Compound & Space group & System & Theory & Remark & Result \\
\hline
RuSi & Pm-3m & Ag on Ru's site, rich limits set by the pure elements or spontaneous vacancies, ignoring other compounds & optB86b-vdW on r2SCAN geometries & not checked against measurements; may not be converged with the cell's size & solution energy (Ru-rich, Ag from bulk Ag) 3.08 eV; solution energy (Si-rich, Ag from bulk Ag) 2.48 eV \\
added Ir atom in a-Si4O5N2 & - & q = +1, midgap Fermi level, mean over the most stable site in each supercell & r2SCAN+rVV10 on r2SCAN geometries & not checked against measurements; a learned potential made the glass & solution energy (against bulk Ir) 3.66 eV; solution energy (against a free Ir atom) -3.91 eV \\
hexagonal tantalum disilicide (TaSi2) & P6222 & substitutional Cd on the Ta site (Cd_{Ta}), rich limits from the elemental reference phases or the onset of spontaneous vacancy formation, neglecting secondary compound phases & optB86b-vdW on r2SCAN geometries & not checked against measurements & solution energy (Ta-rich, Cd from bulk Cd) 4.32 eV; solution energy (Si-rich, Cd from bulk Cd) 2.96 eV \\
cubic tungsten mononitride (WN) & Pm-3m & He trapped at a vacancy of W, 4-fold N-coordinated He, E_f(V_W) included, relative to He(g) and removed W in its elemental phase & PBEsol on rescaled r2SCAN geometries & not checked against measurements & solution energy (without zero-point energy) 5.74 eV; solution energy (with zero-point energy from r2SCAN) 5.85 eV \\
orthorhombic dinickel silicide (Ni2Si) & Pnma & Ta at an interstitial site (Ta_{i}) & PBEsol on r2SCAN geometries & not checked against measurements; the whole cell distorts, so it may depend on the cell's size; it pushes an atom of Ni off its site & solution energy (against bulk Ta) 3.98 eV \\
cubic ruthenium monoaluminide (RuAl) & Pm-3m & I trapped at a vacancy of Al, 8 Ru and 6 Al around the I atom, energy to form the vacancy counted, I2 gas as the I source, removed Al placed in a pure Al reservoir & RPBE on rescaled r2SCAN geometries & not checked against measurements & solution energy (without zero-point energy) 3.67 eV; solution energy (with zero-point energy from r2SCAN) 3.70 eV \\
an extra Mo atom in amorphous La2Si2O7 & - & charge +2, Fermi level at mid-gap, mean over cells' lowest sites & HSE06 on r2SCAN geometries & not checked against measurements; a learned potential made the glass & solution energy (against a free Mo atom) -4.01 eV \\
NiSi2 & Fm-3m & interstitial Os & RPBE on r2SCAN geometries & not checked against measurements; it pushes an atom of Ni off its site & solution energy (against bulk Os) 0.64 eV \\
added Ti atom in a-Al2O3 & - & q = 0, ensemble mean over amorphous models, lowest-energy site in each & DFT (r2SCAN) & not checked against measurements; a learned potential made the glass; charge or spin leaves the guest in some cells & solution energy (against bulk Ti) 2.01 eV; solution energy (against a free Ti atom) -2.64 eV \\
cubic trimolybdenum silicide (Mo3Si) & Pm-3n & C at an interstitial site (C_{i}), most stable position, C coordination: 1 Si + 1 Mo, C precursor: CH4, by-product: H2 & r2SCAN+rVV10 on rescaled r2SCAN geometries & not checked against measurements & solution energy (without zero-point energy) 4.86 eV; solution energy (with zero-point energy from r2SCAN) 4.30 eV \\
orthorhombic iridium monosilicide (IrSi) & Pnma & substitutional vanadium on the Ir site, rich limits from the elemental reference phases or the onset of spontaneous vacancy formation, neglecting secondary compound phases & RPBE on r2SCAN geometries & not checked against measurements & solution energy (Ir-rich, V from bulk V) 0.66 eV; solution energy (Si-rich, V from bulk V) -0.66 eV \\
RhSi & Pnma & interstitial Ga & DFT (r2SCAN) & not checked against measurements; it pushes an atom of Si off its site & solution energy (against bulk Ga) 2.31 eV \\
hexagonal tantalum mononitride (TaN) & P-62m & Zn at an interstitial site (Zn_{i}) & RPBE on r2SCAN geometries & not checked against measurements; may not be converged with the cell's size; it pushes an atom of N off its site & solution energy (against bulk Zn) 7.58 eV \\
hexagonal Ti2AlN & P63/mmc & In at an interstitial site (In_{i}) & RPBE on r2SCAN geometries & not checked against measurements; it pushes an atom of Al off its site & solution energy (against bulk In) 2.66 eV \\
hexagonal vanadium mononitride (VN) & P-6m2 & substitutional Sc on the vanadium site (Sc_{V}), rich limits from the elemental reference phases or the onset of spontaneous vacancy formation, neglecting secondary compound phases & RPBE on r2SCAN geometries & not checked against measurements & solution energy (V-rich, Sc from bulk Sc) 1.07 eV; solution energy (N-rich, Sc from bulk Sc) -0.87 eV \\
added Zr atom in a-Ni55W45 & - & largest-void insertion with ionic relaxation, mean of the per-site values & DFT (r2SCAN) & not checked against measurements; a learned potential made the glass & solution energy (against bulk Zr) -0.19 eV \\
cubic titanium mononitride (TiN) & Fm-3m & substitutional Sn on the N site (Sn_{N}) & optB86b-vdW on r2SCAN geometries & not checked against measurements & solution energy (against bulk Sn and N2) 11.27 eV \\
cubic trinickel silicide (Ni3Si) & Pm-3m & substitutional Zr on the Si site (Zr_{Si}), rich limits from the elemental reference phases or the onset of spontaneous vacancy formation, neglecting secondary compound phases & DFT (r2SCAN) & not checked against measurements & solution energy (Ni-rich, Zr from bulk Zr) -0.86 eV; solution energy (Si-rich, Zr from bulk Zr) 0.88 eV \\
cubic platinum dialuminide (PtAl2) & Fm-3m & substitutional K on the Al site (K_{Al}) & RPBE on r2SCAN geometries & not checked against measurements & solution energy (against bulk K and bulk Al) 3.79 eV \\
cubic OsAl & Pm-3m & substitutional W on the Al site (W_{Al}), rich limits from the elemental reference phases or the onset of spontaneous vacancy formation, neglecting secondary compound phases & RPBE on r2SCAN geometries & not checked against measurements & solution energy (Os-rich, W from bulk W) -0.59 eV; solution energy (Al-rich, W from bulk W) 0.13 eV \\
tetragonal Ru2Al3 & I4/mmm & substitutional Os on the Al site (Os_{Al}), most favorable crystallographically distinct site, rich conditions limited only by the pure elements or spontaneous vacancies, no other intermetallics or compounds included & RPBE on r2SCAN geometries & not checked against measurements & solution energy (Ru-rich, Os from bulk Os) 1.33 eV; solution energy (Al-rich, Os from bulk Os) 2.46 eV \\
an extra Ru atom in amorphous WO3 & - & charge +2, Fermi level at mid-gap, mean over cells' lowest sites & DFT (r2SCAN) & not checked against measurements; a learned potential made the glass; the glass settled further in some cells & solution energy (against bulk Ru) -0.99 eV; solution energy (against a free Ru atom) -7.26 eV \\
W2C & P-31m & O trapped at a vacancy of W, O next to 3 W and 1 C, including the vacancy's formation, O taken from O2 gas, removed W referred to the pure element & PBEsol on rescaled r2SCAN geometries & not checked against measurements & solution energy (without zero-point energy) 0.10 eV; solution energy (with zero-point energy from r2SCAN) 0.14 eV \\
cubic zirconium monocarbide (ZrC) & Fm-3m & substitutional Ge on the Zr site (Ge_{Zr}) & optB86b-vdW on r2SCAN geometries & not checked against measurements & solution energy (against bulk Ge and bulk Zr) 6.58 eV \\
hexagonal niobium diboride (NbB2) & P6/mmm & substitutional Os on the Nb site (Os_{Nb}) & PBEsol on r2SCAN geometries & not checked against measurements & solution energy (against bulk Os and bulk Nb) 3.71 eV \\
NbSi2 & P6222 & Hf on Si's site & DFT (r2SCAN) & not checked against measurements & solution energy (against bulk Hf and bulk Si) 1.64 eV \\
cubic cobalt monoaluminide (CoAl) & Pm-3m & He at an interstitial site (He_{i}), most favorable site, He coordination: 2 Co, reference state: He(g) & PBEsol on rescaled r2SCAN geometries & not checked against measurements; run without spin, though r2SCAN would give the crystal moments & solution energy (without zero-point energy) 5.36 eV; solution energy (with zero-point energy from r2SCAN) 5.46 eV \\
added Si atom in a-W39Si23N38 & - & largest-void insertion with ionic relaxation, mean of the per-site values & PBEsol on r2SCAN geometries & not checked against measurements; a learned potential made the glass; the glass settled further at some sites & solution energy (against bulk Si) -0.51 eV \\
added La atom in a-ZrSiO4 & - & q = +2, midgap Fermi level, mean over the most stable site in each supercell & r2SCAN+rVV10 on r2SCAN geometries & not checked against measurements; a learned potential made the glass; charge or spin leaves the guest in some cells & solution energy (against bulk La) -5.28 eV; solution energy (against a free La atom) -9.50 eV \\
cubic RuTi & Pm-3m & substitutional Be on the Ti site (Be_{Ti}) & PBEsol on r2SCAN geometries & not checked against measurements; may not be converged with the cell's size & solution energy (against bulk Be and bulk Ti) 0.89 eV \\
IrO2 & P42/mnm & interstitial P, most stable site, P next to 3 O, host Ir displaced off the lattice sites, P taken from PH3 with release of H2 & PBEsol on rescaled r2SCAN geometries & not checked against measurements & solution energy (without zero-point energy) 2.33 eV; solution energy (with zero-point energy from r2SCAN) 2.22 eV \\
RhAl & Pm-3m & He trapped at a vacancy of Al, He next to 8 Rh and 6 Al, including the vacancy's formation, He taken from He gas, removed Al referred to the pure element & RPBE on rescaled r2SCAN geometries & not checked against measurements & solution energy (without zero-point energy) 3.55 eV; solution energy (with zero-point energy from r2SCAN) 3.64 eV \\